| Formula | Space group | System | Functional | Trap level E$_t$ − E$_v$ (0/-1) [eV] | Trap depth E$_c$ − E$_t$ (0/-1) [eV] |
|---|---|---|---|---|---|
| IrSbAs | P21/c | Si on As's site | DFT-HSE06 | 0.00 | 1.27 |